DFT results

Q: What does r²SCAN give for La2AgZnSb4 (space group #115) (-2% equibiaxial strain in (001))?
A: The a-axis length is 4.349 Å, the lattice parameter c is 11.07 Å, the crystal density is 7.442 g/cm3, the average distance from each atom to its closest neighbor is 3.007 Å, the smallest first-neighbour distance of lanthanum is 3.301 Å and the distance from lanthanum to the furthest atom in its first coordination sphere is 3.708 Å.

Task: estimate the PBE result for La11Co4In9 (space group #65).
Answer: a-axis length 15.14 Å, b 22.51 Å and lattice parameter c 3.839 Å

Task: estimate the PBEsol result for SnSi4 (space group R3m) (-2.4% biaxial strain in the (0001) plane).
Answer: a-axis length 3.896 Å, lattice parameter c 49.81 Å, crystal density 3.516 g/cm3, average distance from each atom to its closest neighbor 2.378 Å, smallest first-neighbour distance of tin 2.494 Å and distance from tin to the furthest atom in its first coordination sphere 2.584 Å

Task: estimate the PBE result for C14 Laves phase ZrRe2.
Answer: a-axis length 5.292 Å, lattice parameter c 8.671 Å, crystal density 14.64 g/cm3 and average distance from each atom to its closest neighbor 2.757 Å
Experimentally, it has a = 5.281, c = 8.652 Å (C14).

Task: estimate the PBE result for Mg3CrAl9Si5 (space group #189).
Answer: a-axis length 6.787 Å and lattice parameter c 7.707 Å

Q: What does r2SCAN+rVV10 give for PbSnSSe (space group Amm2) (-2% uniaxial strain along [100])?
A: The a-axis length is 4.165 Å, the b is 4.243 Å, the lattice parameter c is 11.81 Å, the crystal density is 6.951 g/cm3, the average distance from each atom to its closest neighbor is 2.701 Å and the smallest first-neighbour distance of selenium is 2.650 Å.

Task: estimate the PBE result for Cr10BGe6 (space group #162).
Answer: a-axis length 7.148 Å and lattice parameter c 4.843 Å

Task: estimate the PBEsol result for TaWMo2N4 (space group P3m1) (-1% uniaxial strain along [0001]).
Answer: a-axis length 2.853 Å, lattice parameter c 11.34 Å, crystal density 12.73 g/cm3, average distance from each atom to its closest neighbor 2.148 Å, smallest first-neighbour distance of nitrogen 2.122 Å and distance from nitrogen to the furthest atom in its first coordination sphere 2.247 Å